Simulation summary

the gas-phase protolysis B(CH3)3 + HBr → BBr(CH3)2 + CH4; ωB97X-D3(BJ); entropy change of the reaction at 298 K and 1 bar 1.0 J/(mol K); ZPE contribution to the enthalpy of reaction 8.9 kJ/mol
amorphous mixed oxide of indium, gallium and zinc in the atomic proportions 1:2:1, H atom (neighbours Ga at 1.67 Å (which has 4 O), Zn at 1.77 Å (3 O); nearest O at 2.93 and 2.95 Å) at an O vacancy holding two H (charge +2; as one H on metal and a hydroxyl; the missing O was bonded to 1 In, 1 Ga and 1 Zn; nearest metals Zn at 1.9 Å, Ga at 2.1 Å, In at 2.9 Å, Ga at 3.3 Å and Ga at 3.3 Å); HSE06 on r2SCAN geometries (remark: such values missed their lab check, which had only other elements; a learned potential made the glass); ²H quadrupole coupling C_Q (eQV_zz/h) 0.072 MHz; quadrupolar asymmetry parameter η$_{Q}$ 0.27
Ag in place of one Si atom 4.6 Å below the Si/Ti-terminated C54-TiSi2(131) surface, axes a < b < c; RPBE on rescaled rev-vdW-DF2 geometries (remark: the same calculation in rev-vdW-DF2 missed its lab check on pure metals); formation energy of substitutional Ag on the Si site (referenced to the elemental solids) 2.27 eV
periodic (110) heterostructure of alternating BaTiO$_{3}$ and BaZrO$_{3}$ perovskite layers, 1 and 1 cation planes in turn, stress-free, space group P4mm; DD-PBE0 on r2SCAN+rVV10 geometries (remark: not checked against measurements); calculated E$_{g}$ 4.1 eV
monoclinic HfO$_{2}$(001), aminated, with areal densities of 3.8 nm⁻² bridging NH$_{2}$ and 3.8 nm⁻² bridging OH, recoil ejection of Hf(NH2) from the surface, kick along the outward normal to the group Hf(NH2) as a whole with ligands that it shared with its neighbours, which has 5 Hf-O and 1 N-Hf bonds to the surface and whose Hf lies 2.15 Å below the highest atom, 1.06 nm² cell at 0 K; DFT-r2SCAN (remark: not checked against measurements); frozen-fragment dissociation energy for loss of neutral Hf(NH$_{2}$) 20.36 eV
Ge(100)-(2×1), with one OH and one H on each dimer, and every OH on the same side of the row, reaction O-H* + AlMe2(OiPr) → O-AlMe(OiPr)* + CH4 (first ligand exchange), 1.28 nm² cell; transition-state theory on RPBE//r2SCAN+rVV10 (remark: r2SCAN+rVV10 missed its lab check on barriers); log k (base 10, s⁻¹) referenced to the adsorbed state, T = 100 °C 5.2; log k (base 10, s⁻¹) referenced to the adsorbed state, T = 200 °C 6.9; log k (base 10, s⁻¹) referenced to the adsorbed state, T = 300 °C 8.0; log k (base 10, s⁻¹) referenced to the adsorbed state, T = 400 °C 8.8
adsorbate-free Mo(110), N atom (bonded to 2 H and C, and to Mo of the surface) of intact adsorbed tBuNH2, coverage 0.89 per nm²; PBEsol ΔSCF on r2SCAN+rVV10 geometries (remark: not checked against measurements); core-level N 1s binding-energy shift (relative to N bonded to 2 H and C in gaseous tBuNH2, after adding the adsorbate-free surface's work function) -0.13 eV
uncoated beta-Mo$_{2}$N(001), ordered monolayer of the carboxylic acid C13H26O2 (R-COOH → RCOO* + ½ H2, R = dodecyl), 3.69 molecules per nm², 2 per cell; optB88-vdW on rev-vdW-DF2 geometries (remark: not checked against measurements; r2SCAN+rVV10's magnetism here may be an artefact; the uncoated surface has a lower, rebuilt form); SAM formation energy per molecule vs the unfunctionalized surface and gas-phase precursor (negative if exothermic) -3.73 eV